DFT results

GdBi3O4Cl4 (Pmm2, no. 25) by r²SCAN+rVV10 => electron mass (along a) 0.32 m_e, electron mass (along b) 0.32 m_e, electron mass (along c) 0.44 m_e
Sr5La3Mn4W4O24 (P1, no. 1) by r²SCAN+U => electron mass (at 13° from the normal to the bc plane) 1.3 m_e, electron mass (at 20° from [1−1−1]) 1.4 m_e, electron mass (at 6° from b) 4.6 m_e
BaAg2GeSe3S (Cm) by r²SCAN+rVV10 => electron mass (along b) 0.16 m_e, electron mass (at 3° from the normal to the ab plane) 0.17 m_e, electron mass (at 3° from a) 0.28 m_e
Na2Mn2Se3 (C2/c, no. 15) by r2SCAN => electron mass (along b) 1.2 m_e, electron mass (at 19° from the normal to the ab plane) 1.7 m_e, electron mass (at 19° from a) 2.9 m_e
RbClO3 (R3m, no. 160) by r2SCAN => electron mass (in the ab plane) 1.4 m_e, electron mass (along c) 1.2 m_e
Sr3AlSb3 (Cmce, no. 64) by r²SCAN+rVV10 => electron mass (along c) 0.43 m_e, electron mass (along b) 0.46 m_e, electron mass (along a) 0.63 m_e
C22H17As (P21, no. 4) by r²SCAN+rVV10 => electron mass (along b) 1.0 m_e
Cs3KMn2Br8 (P-3m1, no. 164) by r²SCAN+U+rVV10 => electron mass (in the ab plane) 0.50 m_e, electron mass (along c) 0.52 m_e
Hg3UTe2Br6 (C2/m, no. 12) by r²SCAN+U => electron mass (at 6° from [10−1]) 8.5 m_e, electron mass (along b) 8.8 m_e, electron mass (at 25° from the normal to the ab plane) 34 m_e
Y3Mg2VS8 (R-3m, no. 166) by r2SCAN => electron mass (in the ab plane) 3.9 m_e, electron mass (along c) 2.4 m_e
InU3O10 (P-1, no. 2) by r²SCAN+U => electron mass (along c) 22 m_e
K2CdPdO4 (P2/m, no. 10) by r2SCAN => electron mass (along b) 2.3 m_e, electron mass (at 5° from [101]) 2.7 m_e, electron mass (along [10−1]) 33 m_e